α-cristobalite SiO2(101) surface with 4.9 single silanol groups per nm², band of the bend of NH bonded to Mo and N (mixed with the rock of NH2 bonded to N; the higher in wavenumber of 2 such; one mode per cell) at the reacting site after the step O-MoCl4* + N2H4 → O-MoCl3(NHNH2)* + HCl (earlier: MoCl5 binds at O-H and loses Cl as HCl), slab model with a cell area of 1.6 nm² / r2SCAN+rVV10 (remark: not checked against measurements; the product may have lower forms) / IR band intensity per simulation cell (electric field along the surface normal): 0.0 km/mol
hydrogen-terminated germanium (100)-(2×1) with one hydrogen atom at each end of every dimer, band of the N-C stretch of CH3 bonded to N (mixed with the C-C stretch of CH3 bonded to C; the lower in wavenumber of 2 such; 3 modes per cell) at the reacting site after the step Ge-H* + Hf(NEtMe)4 → Ge-Hf(NEtMe)3* + HNEtMe, slab model with a cell area of 1.3 nm² / r2SCAN+rVV10 (remark: not checked against measurements; the product may have lower forms) / IR band intensity per simulation cell (electric field along the surface normal): 17 km/mol
bare (0001)-oriented Ru, band of the bend of CH bonded to two C and Ru (mixed with the C-C stretch of CH bonded to two C and Ru; the highest in wavenumber of 7 such; one mode per cell) at the reacting site after the step aniline → NHPh* + H* (aniline dissociates at a bond to H), slab model with a cell area of 1.0 nm² / r2SCAN+rVV10 (remark: not checked against measurements; the product may have lower forms) / IR band intensity per simulation cell (electric field along the surface normal): 0.3 km/mol
hydroxylated m-HfO2(-111) with 2.3 terminal and 2.3 bridging OH groups per nm², band of the Hf-O stretch of O bonded to Hf and Si (mixed with the antisymmetric Hf-O stretch of O bonded to three Hf and Si; one mode per cell) at the reacting site after the step O-H* + SiCl4 → O-SiCl3* + HCl, slab model with a cell area of 1.3 nm² / PBEsol (remark: not checked against measurements; the product may have lower forms; rough, from few k-points) / in-plane IR intensity per cell (x + y): 81 km/mol
β-Si3N4(0001) with surface densities of 6.0 nm⁻² for NH2 and 6.0 nm⁻² for NH, band of the Si-N stretch of NH2 bonded to Si (mixed with the Si-N stretch of NH2 bonded to Hf and Si; 2 modes per cell) at the reacting site before the step N-HfCl2(NH2)* + NH3 → N-HfCl(NH2)2* + HCl (earlier: HfCl4 binds at N-H and loses Cl as HCl, then NH3 replaces the grafted group's Cl with NH2, releasing HCl), slab model with a cell area of 1.5 nm² / PBEsol (remark: not checked against measurements; less sure, as it couples to atoms that were held) / IR band intensity per simulation cell (electric field along the surface normal): 28 km/mol
bare (110)-oriented Mo, band of the rock of CH3 bonded to C (mixed with the bend of CH bonded to two C and N; the 4th highest in wavenumber of 8 such; 2 modes per cell) at the reacting site after the step SiH3(NiPr2) → SiH3* + NiPr2*, slab model with a cell area of 1.1 nm² / rev-vdW-DF2 (remark: not checked against measurements; the product may have lower forms) / IR band intensity per simulation cell (electric field along the surface normal): 0.3 km/mol
adsorbate-free Si(001)-(2x1), band of the Si-Si stretch of SiH3 bonded to Si (mixed with the motion of the slab's own bonds; one mode per cell) at the reacting site after the step SiH4(g) → SiH3* + H* (at the two atoms of one dimer (bare Si and bare Si)), slab model with a cell area of 2.4 nm² / r2SCAN+rVV10 (remark: not checked against measurements; the product may have lower forms) / IR band intensity per simulation cell (electric field along the surface normal): 0.2 km/mol
amorphous InGaZnO4 with 6.9 OH per nm², band of the bend of OH bonded to Ga (the lower in wavenumber of 2 such; one mode per cell) at the reacting site before the step O-H* + Si(OEt)4 → O-Si(OEt)3* + EtOH, 1.2 nm² cell / rev-vdW-DF2 (remark: not checked against measurements; one small patch, and a learned potential made the glass) / IR band intensity per simulation cell (electric field along the surface normal): 11 km/mol